DFT results

Compound	Symmetry	System	Method	Remark	Isotropic ⁶⁷Zn hyperfine coupling a [MHz]	Axial ⁶⁷Zn hyperfine coupling b (A∥ = a + 2b) [MHz]
InGaZnO4	P2/m, monoclinic	complex of Zn on the Ga site and Zn on the Ga site, Ga and Zn ordered in rows, charge 0, spin 1, about C2h symmetry, nucleus: Zn with 5 O at 1.96 to 2.20 Å, 2.04 Å from the atom with the most spin, mean of 4 alike	DD-PBE0 on HSE06 geometries	the isotropic part lacks core polarization	-6.75	-0.35
ZnO	-	complex of Zn-site Mg and a Zn vacancy, charge 0, spin 1, about C1 symmetry, nucleus: Zn with 4 O at 1.94 to 2.00 Å, 3.97 Å from the atom with the most spin	DD-PBE0 on HSE06 geometries	the isotropic part lacks core polarization	-9.87	-0.99